Calculated properties

mBEEF predicts that Fe substituting for Mg in MgLa2GeO6 (R-3) (1 in 4) (remark: doubtful: it includes the strain energy of another functional's geometry) has a substitutional energy of 3.81 eV.

SOGGA gives substitutional In on the Ga site (In_Ga) (site 3 of 4) in Ga4Al3AsSb6 (Cm) (1 in every 12 substituted) (remark: doubtful: it includes the strain energy of another functional's geometry) a substitutional energy of 0.21 eV.

DFT (PBEsol) predicts that substitutional P on the Se site (P_Se) (next to 2 Cd, 1 Hg and 1 Zn) in ordered Cd0.375Hg0.375Zn0.25Se (Cmm2) (1 in every 16 substituted) has a substitutional energy of 1.64 eV.

DFT (PBEsol) gives substitutional Mg on the Ge site (Mg_Ge) in stannite Cu2CdGeSe4 (1 in every 5 substituted) a substitutional energy of -0.92 eV.

PET-OMat-S (machine-learned potential) predicts that Fe substituting for Ru in BaRu4Sb12 (Im-3) (1 in 8) has a substitutional energy of 0.58 eV.

DFT (PBEsol) gives substitutional In on the Al site (In_Al) in Rh5Al (Cmmm) (1 in every 6 substituted) a substitutional energy of 1.43 eV.

r2SCAN meta-GGA predicts that substitutional Au on the Pt site (Au_Pt) (12-fold site) in Ti5Pt3 (P-4m2) (1 in every 12 substituted) has a substitutional energy of 1.31 eV.

r2SCAN meta-GGA predicts that N substituting for O in Ba2ScAsO6 (Fm-3m) (1 in 24) has a substitutional energy of 5.31 eV.

DFT (PBEsol) gives substitutional Al on the In site (Al_In) in ordered YSc1.5In0.5N3 (P4mm) (1 in every 4 substituted) a substitutional energy of -2.06 eV.

DFT (PBEsol) gives substitutional Sc on the Zr site (Sc_Zr) in ordered BaZr0.5Ti0.5O3 (Fm-3m) (1 in every 4 substituted) a substitutional energy of 2.18 eV.

r2SCAN meta-GGA predicts that a substitutional Co impurity (Co_Rh) in face-centered cubic Rh (1 in every 27 substituted) has a substitutional energy of 0.23 eV.

r2SCAN meta-GGA predicts that substitutional Bi on the Sn site (Bi_Sn) in BaSn3O4 (P-62c) (1 in every 12 substituted) has a substitutional energy of 1.94 eV.

r2SCAN meta-GGA gives substitutional Ge on the N site (Ge_N) (site 3 of 4) in In3N2P (P1) (1 in every 8 substituted) a substitutional energy of 0.94 eV.

HSE06 hybrid DFT gives substitutional Pb on the Sr site (Pb_Sr) in infinite-layer SrCuO2 (1 in every 8 substituted) a substitutional energy of 4.39 eV.

HSE06 hybrid DFT gives substitutional Sn on the Ti site (Sn_Ti) in Ti2VO5 (C2/c) (1 in every 8 substituted) (remark: doubtful: it includes the strain energy of another functional's geometry) a substitutional energy of 5.06 eV.

r2SCAN meta-GGA gives substitutional Mo on the Hf site (Mo_Hf) (site 1 of 2) in CaHf4S8 (R-3m) (1 in every 8 substituted) (remark: doubtful) a substitutional energy of 2.86 eV.